First-principles data

Task: estimate the r2SCAN+rVV10 result for t-phase ZrO₂ (P42/nmc) with 6.25% Nd (cation-site basis) and 1.56% compensating O vacancies (O-site basis) (clamped to the polar phase's (001) plane at 0% biaxial strain, in its own lowest orientation, one quasi-random Zr30Nd2O63 cell).
Answer: volume/cation 34.42 Å^3 and mean biaxial stress (tension positive) 1.4 GPa

Task: estimate the r2SCAN + T-matrix and Boltzmann transport result for magnesium at the zinc position in cubic ZnTe (neutral, 1e20 defects/cm³) (remark: this method missed its lab check; the change in the bonds probably reaches beyond the atoms calculated).
Answer: κph at T = 200 K 24.9 W m⁻¹ K⁻¹, κph at T = 400 K 11.8 W m⁻¹ K⁻¹ and κph at T = 600 K 7.27 W m⁻¹ K⁻¹

Task: estimate the transition-state theory on r2SCAN+rVV10 with RPBE's prefactor result for the Pd monomer at an A step (square microfacet) on Co(0001) (remark: this method missed its lab check on barriers; the prefactor is assumed, and may be tenfold off; only a scale, as the barrier is under 3 kT).
Answer: interlayer mass-transport rate per path, exchange mechanism, downward, at 250 °C 1e+11 s⁻¹ and interlayer mass-transport rate per path, exchange mechanism, downward, at 400 °C 1.9e+11 s⁻¹

Q: What does rev-vdW-DF2 give for the reaction Mo(CH2CHCH2)Cp(CO)2* → Mo(CH2CHCH2)(CO)2* + (Cp)* on Mo(110) precovered with 11.4 O per nm² (1.75 nm² cell) (remark: this method missed its lab check on clean surfaces' barriers; the layer has a lower arrangement that the search missed; the layer rearranges into a higher form than its reference, and a lower one may exist; a lower path may have been missed; only an estimate, as no saddle converged; DFT didn't follow the whole path)?
A: The ETS − E(gas-phase reactant) is 1.75 eV.

Q: What does PBEsol give for a single Pb adatom on the Al(111) surface (remark: the same calculation in r2SCAN+rVV10 missed its lab check on barriers)?
A: The Ed (hopping, easiest direction) is 0.024 eV.

Q: What does B3LYP-D4/C-PCM give for the first transition state in the aqueous oxidation of the Si-H bond of SiH(SiH3)(OH)-H (a cluster model of silicon) by HO2⁻ (3 further explicit waters, etchant at 1 mol/L, multistep oxidation; at this point: Si-O forms)?
A: The Si(central)–H(leaving) bond length is 1.488 Å, the absolute value of the imaginary frequency is 69 cm⁻¹, the silicon–oxygen separation along the forming bond is 2.314 Å and the angle between the forming bond and the leaving-group bond is 77 °.

Task: estimate the LC-ωPBE-D3(BJ)/SMD//B3LYP-D4 result for the aqueous cleavage of the Ge-O bond of Ge(OH)3-OGe(OH)3 (a cluster model of GeO2) by H3PO4 (4 further explicit waters, etchant at 1 mol/L, associative path) (remark: this method missed its lab check).
Answer: Gibbs free energy of the product complex relative to the separated reactants at 25 °C 16.3 kJ mol⁻¹

Task: estimate the PBEsol on HSE06 geometries result for the complex formed by gallium at the titanium position and the oxygen vacancy in rutile TiO₂ (charge 0, spin 1/2, about C1 symmetry, nucleus: Ti with 6 O at 1.84 to 2.06 Å, 2.82 Å from the atom with the most spin) (remark: hardly checked against measurements for such a metal; the defect's images may have set the spin's place; much of the isotropic part may be the PAW potential's error; the orbital term is left out, and may be large).
Answer: isotropic hyperfine parameter a for ⁴⁷Ti 4.43 MHz

Q: What does r2SCAN give for the complex formed by magnesium at the aluminum position and the aluminum vacancy in rhombohedral perovskite LaAlO₃ (charge -2, atom: Mg with 5 O at 1.94 to 1.99 Å, part of the defect)?
A: The ground-state Bader charge of Mg is 1.65 e.

Task: estimate the ωB97M-V/SMD//B3LYP-D4 result for the aqueous-phase Ge–Ge cleavage reaction of GeH₂(GeH₃)-GeH₃ (a cluster model for Ge) with F⁻ (2 further explicit waters, etchant at 1 mol/L, direct path with no adduct) (remark: this method missed its lab check).
Answer: Gibbs free energy of association of the separated reactants into the reactant complex at 25 °C 33.3 kJ mol⁻¹, ΔG_INT1 vs. separate reactants (broken bond, new group on the central atom, 25 °C) 120.8 kJ mol⁻¹, free energy of intermediate 2, with the bond cleaved and a new group on the centre, relative to the isolated reactants at 25 °C 118.4 kJ mol⁻¹, relative Gibbs energy of the third transition state (hydrogen transfer, 25 °C, separated reactants = 0) 141.9 kJ mol⁻¹ and Gibbs free energy of the product complex relative to the separated reactants at 25 °C 54.7 kJ mol⁻¹

Q: What does r2SCAN give for diffusion of interstitial carbon in Zr (#194) (at the highest saddle for diffusion within the (001) plane, C next to 6 Zr)?
A: The d_min(C-Zr) is 2.17 Å, the distance between the C atom and the closest Zr site of the perfect lattice is 1.65 Å and the jump length of C is 1.61 Å.

Q: What does binary-encounter-Bethe (BEB) theory on G0W0 levels//ωB97X-D3(BJ) give for gaseous GeH2(CO) (name: carbonyldihydridogermanium) (remark: not checked against measurements)?
A: The 10 eV total electron ionisation (EI) cross-section is 0.245 Å², the 12 eV total electron ionisation (EI) cross-section is 0.818 Å², the 15 eV total electron ionisation (EI) cross-section is 1.91 Å², the 20 eV total electron ionisation (EI) cross-section is 3.57 Å², the 30 eV total electron ionisation (EI) cross-section is 5.90 Å² and the 50 eV total electron ionisation (EI) cross-section is 7.46 Å².